Simulation summary

According to r²SCAN, tetragonal LaAg2Si2 (space group I4/mmm) has an energy of formation of -0.5 eV/atom.
At the r2SCAN+rVV10 level, tetragonal CuSbAs2 (space group I-42d) shows an energy of formation of 0.1 eV/atom.